DFT results

moissanite-6H (SiC), sulfur on the carbon site (site 1 of 3), 1 in 24
functional: DFT (r2SCAN)
remark: doubtful: the cell, or its vacuum, may be too small for this result
⟨dNN⟩ (dopant site, 4-fold coordination): 2.269 angstrom